First-principles data

We ran r2SCAN meta-GGA on Bi2PdO4 in P4/ncc and found that its net magnetization is 0.0 μB per atom.